Simulation summary

Task: estimate the r2SCAN+rVV10 result for NaMgScTe3 (R3m).
Answer: formation energy -1.25 eV atom⁻¹

Q: What does r²SCAN give for ScCr2N2 (R-3m)?
A: The formation energy is -1.12 eV atom⁻¹.

Q: What does the spin-polarised Bethe-Salpeter equation (on G0W0's levels from HSE06) give for Ni3InIO8 (R-3m)?
A: The BSE energy of the first d-d exciton is 0.80 eV.

Q: What does r²SCAN give for CrZrO4 (I4_1md)?
A: The modulus of rigidity is 94 GPa and the Young's modulus of elasticity is 246 GPa.

Task: estimate the r²SCAN result for SrTi2H6 (P-1).
Answer: volume 10.6 Å^3/atom

Q: What does r2SCAN+U give for BiFeO3 (Pc)?
A: The mass density is 7.66 g/cm^3 and the decomposition energy ΔE_d (compound minus competing phases) is 7 meV atom⁻¹.
In the lab, BiFeO3 (R3c) shows a density of 8.31 g/cm³ (polycrystal, pycnometer).

Task: estimate the r2SCAN+rVV10 result for Mg3TiO5 (R-3m).
Answer: volume 10.2 Å^3/atom

Task: estimate the r2SCAN+rVV10 result for Ag2ZnCoS3 (C2).
Answer: magnetization M 0.00 μB/atom

Q: What does r2SCAN+rVV10 give for ZrSeF2 (P2/m)?
A: The magnetization M is 0.00 μB/atom.

Q: What does r²SCAN give for ScNi2Al (P6_3/mmc)?
A: The magnetization M is 0.00 μB/atom.

Q: What does r²SCAN give for LiScMg2Cr4Si4 (P4/nmm)?
A: The maximum local moment m_max is 2.82 μB, the μ_0M_s is 0.00 T, the abs(P(E_F)) is 0.00 % and the energy of the lowest non-ferromagnetic order relative to the ferromagnetic state is -207 meV per magnetic atom.

Q: What does r2SCAN+rVV10 give for SnGe2Sb (P-3m1)?
A: The mass density is 6.23 g/cm^3, the decomposition energy ΔE_d (compound minus competing phases) is 36 meV atom⁻¹, the atomisation energy per atom is 3.57 eV atom⁻¹ and the density of states at the Fermi level is 0.21 per eV per atom.

Q: What does r²SCAN give for FeAlSi (Cmce)?
A: The formation energy is -0.11 eV atom⁻¹.

Task: estimate the r²SCAN result for K4NbB3N6 (211) (Im-3m).
Answer: IP 3.04 eV

Task: estimate the r²SCAN result for NaLiAlGe (P-3m1).
Answer: mass density 2.78 g/cm^3, decomposition energy ΔE_d (compound minus competing phases) 29 meV atom⁻¹, atomisation energy per atom 2.78 eV atom⁻¹ and density of states at the Fermi level 0.06 per eV per atom

Q: What does r²SCAN give for Mg10Si3O14F4 (Pnnm)?
A: The modulus of rigidity is 99 GPa and the Young's modulus of elasticity is 245 GPa.